Q: What does HSEsol give for Y2PdGe2 (space group P4/mbm)?
A: The density of states within about 0.4 eV of the Fermi energy is 0.473 states/eV per atom.

Task: estimate the HSE result for vanadium at the niobium position in YNbN2 (space group P6_3/mmc) (1 of 8 replaced) (remark: doubtful: the average over energy may be far from the value at the Fermi level itself, and can even change the other way).
Answer: density of states within about 0.4 eV of the Fermi energy 0.012 states/eV per atom

Task: estimate the DFT-LDA result for CsCl-type FeSi.
Answer: density of states within about 0.4 eV of the Fermi energy 0.495 states/eV per atom

Task: estimate the rMS-RPBEl result for Ge substituting for Bi (site 2 of 2) in LiIrBi2O6 (space group R3) (1 in 6).
Answer: density of states within about 0.4 eV of the Fermi energy 0.397 states/eV per atom

Task: estimate the SCAN result for selenium at the boron position (SeB) in AlB2-type MoB2 (x_Se = 12.5%).
Answer: density of states within about 0.4 eV of the Fermi energy 0.272 states/eV per atom

Task: estimate the r²SCAN result for antimony at the copper position (SbCu) (6-fold site) in η-Ti3Cu3O (1 of 12 replaced).
Answer: density of states within about 0.4 eV of the Fermi energy 0.842 states/eV per atom

Task: estimate the WC result for Ag5PdAl (space group P1).
Answer: density of states within about 0.4 eV of the Fermi energy 0.312 states/eV per atom

Task: estimate the HSE result for a neutral barium monovacancy (VBa) in Ba2PdAg3Sb4 (space group P-4m2) (supercell of 30 atoms).
Answer: density of states within about 0.4 eV of the Fermi energy 0.386 states/eV per atom

Task: estimate the GGA-PBEsol result for a neutral molybdenum monovacancy (VMo) in MoMn2Co (space group Fm-3m) (supercell of 32 atoms) (remark: doubtful).
Answer: density of states within about 0.4 eV of the Fermi energy 0.788 states/eV per atom, electron spin polarization in an energy window around EF 25.70 %, net μ_spin per cell 41.29 Bohr magnetons and highest spin moment of any atom 2.371 Bohr magnetons

Task: estimate the HSE result for a neutral platinum monovacancy (VPt) (site 3 of 4) in Pt4Cu2Al9 (space group P3m1) (supercell of 45 atoms).
Answer: density of states within about 0.4 eV of the Fermi energy 0.180 states/eV per atom

Task: estimate the HSE result for a neutral V vacancy (site 2 of 2) in TiV2MoN4 (space group P3m1) (32-atom cell).
Answer: density of states within about 0.4 eV of the Fermi energy 0.189 states/eV per atom

Q: What does r²SCAN give for magnesium at the iridium position (MgIr) in A15 Ti3Ir (space group Pm-3n) (x_Mg = 25%)?
A: The density of states within about 0.4 eV of the Fermi energy is 1.309 states/eV per atom.

Task: estimate the LAK result for antimony at the tin position (SbSn) (next to 3 Au and 3 Cu) in AuCu2Sn3 (space group P6_3/mmc) (1 of 18 replaced).
Answer: density of states within about 0.4 eV of the Fermi energy 0.331 states/eV per atom

Task: estimate the r²SCAN result for gallium at the indium position (GaIn) (12-fold site) in CeIrIn5 (space group P4/mmm) (1 of 20 replaced).
Answer: density of states within about 0.4 eV of the Fermi energy 0.534 states/eV per atom, electron spin polarization in an energy window around EF 30.61 % and highest spin moment of any atom 0.883 Bohr magnetons

Task: estimate the HSE result for Ag substituting for Pd in Rh2Pd (space group P-3m1) (1 in 9).
Answer: density of states within about 0.4 eV of the Fermi energy 1.024 states/eV per atom

Q: What does r²SCAN give for Ru3RhAl8 (space group C2/m)?
A: The density of states within about 0.4 eV of the Fermi energy is 0.311 states/eV per atom.

Q: What does r²SCAN+SOC give for V2MoPd (space group P4/nmm) (remark: doubtful: the average over energy may be far from the value at the Fermi level itself, and can even change the other way)?
A: The density of states within about 0.4 eV of the Fermi energy is 0.798 states/eV per atom.

Task: estimate the r²SCAN result for InAg8Te6 (space group P1) (middle one of the dopant pairs).
Answer: density of states within about 0.4 eV of the Fermi energy 0.316 states/eV per atom

Q: What does r²SCAN give for a neutral lanthanum antisite on the zirconium site (LaZr) in LaZrAs (space group P4/nmm) (supercell of 24 atoms)?
A: The density of states within about 0.4 eV of the Fermi energy is 0.840 states/eV per atom.

Q: What does HSE give for Ca2Pt4Zn3Ga (space group P-4m2)?
A: The density of states within about 0.4 eV of the Fermi energy is 0.267 states/eV per atom.

Q: What does r²SCAN+SOC give for fluorine at the nitrogen position (FN) in MAX-phase Zr2InN (1 of 8 replaced)?
A: The density of states within about 0.4 eV of the Fermi energy is 0.425 states/eV per atom.

Q: What does GGA-PBEsol give for chromium at the cobalt position (CrCo) in L21 Co2MnGa (1 of 16 replaced) (remark: doubtful)?
A: The density of states within about 0.4 eV of the Fermi energy is 0.668 states/eV per atom, the electron spin polarization in an energy window around EF is 57.27 %, the net μ_spin per cell is 29.58 Bohr magnetons and the highest spin moment of any atom is 2.646 Bohr magnetons.

Task: estimate the AM05 result for rock-salt ZrN (space group Fm-3m).
Answer: density of states within about 0.4 eV of the Fermi energy 0.332 states/eV per atom

Task: estimate the r²SCAN result for Ba substituting for Cs in CsVS3 (space group P-1) (25% Ba).
Answer: density of states within about 0.4 eV of the Fermi energy 0.236 states/eV per atom, electron spin polarization in an energy window around EF 79.35 %, net μ_spin per cell 5 Bohr magnetons and highest spin moment of any atom 1.196 Bohr magnetons

Q: What does MS0 give for SrY3Pd4 (space group Cm)?
A: The density of states within about 0.4 eV of the Fermi energy is 0.602 states/eV per atom.

Task: estimate the mBEEF result for a neutral nickel monovacancy (VNi) in Ti2CoNiSi2 (space group Pmc2_1) (supercell of 24 atoms) (remark: doubtful: the average over energy may be far from the value at the Fermi level itself, and can even change the other way).
Answer: density of states within about 0.4 eV of the Fermi energy 0.711 states/eV per atom

Q: What does HISS give for Pd3Cu3Sn2 (space group Pmmm)?
A: The density of states within about 0.4 eV of the Fermi energy is 0.300 states/eV per atom.

Q: What does DFT-LDA give for a neutral Mo vacancy (next to 6 C) in NbMo3C2N2 (space group P-6m2) (32-atom cell)?
A: The density of states within about 0.4 eV of the Fermi energy is 0.377 states/eV per atom.

Task: estimate the GGA-PBEsol result for magnesium at the titanium position (MgTi) in C54 TiSi2 (space group Fddd) (x_Mg = 12.5%).
Answer: density of states within about 0.4 eV of the Fermi energy 0.372 states/eV per atom

Q: What does HSE give for gold at the silver position (AuAg) in LaRhAgGa2 (space group Cmme) (1 of 6 replaced)?
A: The density of states within about 0.4 eV of the Fermi energy is 0.425 states/eV per atom.

Q: What does r²SCAN give for La4RhAg3 (space group Pmm2)?
A: The density of states within about 0.4 eV of the Fermi energy is 0.845 states/eV per atom.

Task: estimate the vdW-DF2 result for Ni substituting for Pt (site 1 of 7) in Ru5Pt7 (space group Cm) (1 in 21).
Answer: density of states within about 0.4 eV of the Fermi energy 1.092 states/eV per atom